Computed values

Q: What does PBE0-1/3 give for neutral interstitial sulfur in CsVS$_{2}$O$_{8}$ in P-3, trigonal (36-atom cell)?
A: The theoretical gap between filled and empty levels is 4.610 eV, the net spin moment of the cell is 6 μB and the largest spin moment on one atom is 1.677 μB.

Q: What does DFT (r2SCAN) give for substitutional zinc on the titanium site in trititanium aluminide in P6$_{3}$/mmc, hexagonal (1 in 18)?
A: The theoretical gap between filled and empty levels is 0.000 eV.

Q: What does hybrid DFT (HSE06) give for Rb$_{2}$Sr$_{4}$Bi$_{2}$O$_{9}$F in Cm, monoclinic (far pair)?
A: The theoretical gap between filled and empty levels is 1.445 eV.

Q: What does HSE03 give for the neutral oxygen vacancy (site 2 of 4) in ZnV$_{2}$O$_{4}$ in R3m, rhombohedral (28-atom cell)?
A: The theoretical gap between filled and empty levels is 1.257 eV, the net spin moment of the cell is 16 μB and the largest spin moment on one atom is 1.926 μB.

Task: estimate the hybrid DFT (HSE06) result for the neutral arsenic vacancy (site 1 of 4) in InAl$_{5}$As$_{6}$ in R3, rhombohedral (24-atom cell).
Answer: theoretical gap between filled and empty levels 0.000 eV and largest spin moment on one atom 0.081 μB

Q: What does hybrid DFT (HSE06) give for substitutional iodine on the bromine site in Cs$_{2}$SnBr$_{2}$Cl$_{4}$ in I4/mmm, tetragonal (1 in 8)?
A: The theoretical gap between filled and empty levels is 2.950 eV.

Task: estimate the DFT-PBEsol result for substitutional tin on the antimony site in CaZnSbH in R3m, rhombohedral (25% Sn).
Answer: theoretical gap between filled and empty levels 0.000 eV

Q: What does DFT (LDA) give for ordered Sn$_{0.4}$Si$_{0.6}$ in I-4m2, tetragonal?
A: The theoretical gap between filled and empty levels is 0.000 eV.

Q: What does hybrid DFT (HSE06) give for substitutional bismuth on the hafnium site in hafnium trisulfide in P2$_{1}$/m, monoclinic (1 in 8) (remark: doubtful: the k-points may have missed a band edge, or a crossing of bands)?
A: The theoretical gap between filled and empty levels is 0.223 eV.

Q: What does DFT-PBEsol give for substitutional lead on the tin site in SnGeSi$_{10}$ in Pmm2, orthorhombic (1 in 4)?
A: The theoretical gap between filled and empty levels is 0.082 eV.

Task: estimate the hybrid DFT (HSE06) result for SrCuW$_{2}$O$_{8}$ in P-1, triclinic.
Answer: theoretical gap between filled and empty levels 3.130 eV and largest spin moment on one atom 0.766 μB

Q: What does DFT-PBEsol give for Al substituting for Sn in Ag2ZnSnTe4 in I-42m (1 in 4)?
A: The theoretical gap between filled and empty levels is 0.000 eV.

Task: estimate the hybrid DFT (HSE06) result for substitutional selenium on the arsenic site (site 4 of 4) in In$_{7}$GaAs$_{4}$Sb$_{4}$ in Pm, monoclinic (1 in 8).
Answer: theoretical gap between filled and empty levels 0.000 eV

Task: estimate the GW (G0W0@r2SCAN) result for a neutral cesium-on-potassium antisite (next to 3 Bi, 3 Cs and 3 Rb) in CsRb$_{3}$K$_{2}$Bi$_{2}$ in P3m1, trigonal (32-atom cell).
Answer: theoretical gap between filled and empty levels 0.195 eV

Q: What does DFT (r2SCAN) give for the neutral sulfur vacancy (site 3 of 3) in HgZn$_{3}$S$_{3}$Te in R3m, rhombohedral (32-atom cell)?
A: The theoretical gap between filled and empty levels is 0.000 eV.

Q: What does hybrid DFT (HSE06) give for Sn substituting for Al (site 3 of 3) in GaAlAs2 in P3m1 (1 in 9)?
A: The theoretical gap between filled and empty levels is 0.000 eV and the largest spin moment on one atom is 0.126 μB.

Q: What does r2SCAN+rVV10 give for PbSe$_{3}$ in Pnma, orthorhombic?
A: The theoretical gap between filled and empty levels is 0.059 eV.

Q: What does DFT (r2SCAN) give for a neutral Sb-on-Bi antisite in Ga2SbBi in P-4m2 (32-atom cell)?
A: The theoretical gap between filled and empty levels is 0.000 eV.

Q: What does PBE0-1/3 give for Sn substituting for Ta in LaTaO4 in Cmc21 (1 in 4)?
A: The theoretical gap between filled and empty levels is 3.991 eV, the net spin moment of the cell is 1 μB and the largest spin moment on one atom is 0.822 μB.

Q: What does DFT (LDA) give for a neutral Ge-on-Sn antisite in Sn2GeSi in I-42d (32-atom cell)?
A: The theoretical gap between filled and empty levels is 0.000 eV.

Q: What does hybrid DFT (HSE06) give for the neutral gallium vacancy (site 5 of 5) in InGa$_{5}$As$_{5}$Sb in Pm, monoclinic (24-atom cell)?
A: The theoretical gap between filled and empty levels is 0.000 eV.

Q: What does DFT-PBEsol give for K2GeCl6 in I4/m?
A: The theoretical gap between filled and empty levels is 1.967 eV.

Task: estimate the DD-RSH-CAM result for neutral interstitial chlorine in FeWO$_{4}$Cl in P4/nmm, tetragonal (28-atom cell) (remark: not the ground state).
Answer: theoretical gap between filled and empty levels 2.998 eV, net spin moment of the cell 19 μB and largest spin moment on one atom 4.362 μB

Q: What does DFT (r2SCAN) give for P substituting for O (3-fold site) in fergusonite YNbO4 in C2/c (1 in 16)?
A: The theoretical gap between filled and empty levels is 0.737 eV.

Task: estimate the HSE06+D3(BJ) result for substitutional indium on the tellurium site (site 3 of 3) in monoclinic gallium(II) telluride in C2/m, monoclinic (1 in 18).
Answer: theoretical gap between filled and empty levels 0.000 eV

Task: estimate the r2SCAN+rVV10 result for a neutral gallium-on-antimony antisite (site 4 of 5) in In$_{4}$Ga$_{2}$AsSb$_{5}$ in P3m1, trigonal (36-atom cell).
Answer: theoretical gap between filled and empty levels 0.000 eV

Q: What does r2SCANh give for Mg$_{7}$CoGe$_{6}$O$_{21}$ in P-1, triclinic (close pair)?
A: The theoretical gap between filled and empty levels is 2.453 eV, the net spin moment of the cell is 2 μB and the largest spin moment on one atom is 0.884 μB.

Task: estimate the hybrid DFT (HSE06) result for substitutional silver on the mercury site (site 3 of 5) in Hg$_{5}$ZnTe$_{6}$ in P3m1, trigonal (1 in 15).
Answer: theoretical gap between filled and empty levels 0.000 eV

Task: estimate the optB88-vdW result for a neutral selenium-on-tellurium antisite in CdZn$_{2}$SeTe$_{2}$ in C222, orthorhombic (24-atom cell).
Answer: theoretical gap between filled and empty levels 0.000 eV

Task: estimate the DFT (r2SCAN) result for ordered SnSe$_{0.25}$Te$_{0.75}$ in Cmmm, orthorhombic.
Answer: theoretical gap between filled and empty levels 0.000 eV

Task: estimate the mBEEF result for MgHg3Se2Te2 in Pmm2.
Answer: theoretical gap between filled and empty levels 0.033 eV

Q: What does DFT-PBEsol give for substitutional lithium on the beryllium site (site 1 of 2) in BeAs$_{2}$ in C2/c, monoclinic (6.25% Li)?
A: The theoretical gap between filled and empty levels is 0.000 eV.